According to r²SCAN, TlBaBr3 (Pnma) has a net magnetic moment μ of 0.00 μB per atom.